{"compound": "Al₃GaN₆Sc₂", "space_group": "Cm", "system": "uniaxial strain ε = -0.5% along [100]", "method": "GGA-PBEsol", "volume [Å³ per atom]": 9.5}
{"compound": "BiGeSbTe₄", "space_group": "I-4m2", "method": "GGA-PBE", "volume [Å³ per atom]": 33.0}